Simulation summary

tetragonal SnAlAgTe4 in I-4, No. 82 by BEEF-vdW => conduction-band effective mass 0.41 m0
ZnSiO3 in R3c by TASK => conduction-band effective mass 0.37 m0
trigonal HgZn2Mg3S6 in P3m1, No. 156 by optB86b-vdW => conduction-band effective mass 0.20 m0
monoclinic Ga2Na2O2SSe in Pm, No. 6 by LDA => conduction-band effective mass 0.24 m0
rhombohedral IrLaH6 in R-3m, No. 166 by LDA+SOC => conduction-band effective mass 0.64 m0
tetragonal Al2GaIn2P5 in I-4m2, No. 119 by r²SCAN (remark: doubtful) => conduction-band effective mass 0.33 m0
hexagonal HfLiNO in P-6m2, No. 187 by PBEsol => conduction-band effective mass 0.59 m0
KVOBr3Cl in P1 by rVV10 (remark: doubtful) => conduction-band effective mass 2.56 m0
monoclinic Ta2LuLaO8 in C2, No. 5 by r²SCAN (remark: doubtful) => conduction-band effective mass 1.56 m0
rhombohedral AgRb4H5 in R-3m, No. 166 by BLYP => conduction-band effective mass 0.50 m0
tetragonal Ti2BiLiO6 in P4mm, No. 99 by TASK (remark: doubtful) => conduction-band effective mass 1.13 m0
orthorhombic GaBAsSb in I212121, No. 24 by PBEsol => conduction-band effective mass 0.27 m0